First-principles data

monoclinic MoO2 (10-1)/tetragonal AlGaAs2 (100) [zincblende (110)] interface | r2SCAN+rVV10 with HSE06 band edges (remark: this method failed a lab check: a barrier's change between two metals on one substrate) | barrier height ΦBn: 1.32 eV | barrier height ΦBp: 0.432 eV
trigonal PtSe2 (0001)/trigonal Li2ZrF6 (10-11) interface | r2SCAN+rVV10 with HSE06 band edges (remark: this method failed a lab check: a barrier's change between two metals on one substrate) | barrier height ΦBn: 2.22 eV | barrier height ΦBp: 6.77 eV
cubic Rh (110)/cubic CdTe (110) interface | r2SCAN+rVV10 with HSE06 band edges (remark: this method failed a lab check: a barrier's change between two metals on one substrate) | barrier height ΦBn: 0.143 eV | barrier height ΦBp: 1.15 eV
1L-ZrSe3/NbSe2 interface | r2SCAN+rVV10 with HSE06 band edges (remark: this method failed a lab check: a barrier's change between two contacts, against spectra) | barrier height ΦBn: 0.996 eV | barrier height ΦBp: 0.228 eV
hexagonal MoC (11-20)/rhombohedral AlF3 (10-11) interface | r2SCAN+rVV10 with HSE06 band edges (remark: this method failed a lab check: a barrier's change between two metals on one substrate) | barrier height ΦBn: 3.31 eV | barrier height ΦBp: 7.44 eV
ErSi/BAs (110) metal-semiconductor junction | r2SCAN with HSE06 band edges (remark: this method failed a lab check: a barrier's change between two contacts on one III–V crystal; this method failed a lab check: a barrier's change between two nitrides or other such compounds on Si or Ge; 4f levels left out) | barrier height ΦBn: 1.45 eV | barrier height ΦBp: 0.314 eV
Cr(110) on YVO4(100) (zircon structure) | r2SCAN+rVV10 with HSE06 band edges | barrier height ΦBn: 0.438 eV
hexagonal Dy (10-10)/cubic CaS (100) interface | r2SCAN+rVV10 with HSE06 band edges (remark: this method failed a lab check: a barrier's change between two metals on one substrate; 4f levels left out) | barrier height ΦBn: 0.246 eV | barrier height ΦBp: 3.15 eV